## lone Mn adatom on stepped Ag(111) at the B step (triangular microfacet)
transition-state theory on PBEsol with r2SCAN+rVV10's prefactor results
remark: the same calculation in r2SCAN+rVV10 missed its lab check on barriers
rate per path of hopping along the step's foot (25 °C): 5.8e+07 s⁻¹
rate per path of hopping along the step's foot (100 °C): 4.7e+08 s⁻¹
rate per path of hopping along the step's foot (250 °C): 5e+09 s⁻¹
rate per path of hopping along the step's foot (400 °C): 1.9e+10 s⁻¹

## Sn/Ni(100), single adatom at a close-packed step
transition-state theory on r2SCAN+rVV10 with RPBE's prefactor results
remark: this method missed its lab check on barriers
rate per path of hopping along the step's foot (25 °C): 630000 s⁻¹
rate per path of hopping along the step's foot (100 °C): 1.3e+07 s⁻¹
rate per path of hopping along the step's foot (250 °C): 4e+08 s⁻¹
rate per path of hopping along the step's foot (400 °C): 2.7e+09 s⁻¹